Calculated properties

r²SCAN run on Na2MnAlS4 [I-4] finished: net spin moment = 0.00 μ_B/atom
r²SCAN run on La2Ni3RhSi4 [P-4m2] finished: net spin moment = 0.00 μ_B/atom